First-principles data

Compound; Space group; System; Theory; Interatomic separation r(Ca-O) for the 4 O atoms closest to Ca [angstrom]; Spring constant along the Ca–O axis for each of the 4 nearest O atoms [eV/Å²]; 5th to 6th shortest Ca–O interatomic distance [angstrom]; Bond-stretching force constant k between Ca and its 5th through 6th closest O atoms [eV/Å²]
bixbyite In2O3; Ia-3; Ca on In's site, C2-symmetric In site, charge +1; HSE06; 2.24; 5.0; 2.28; 3.7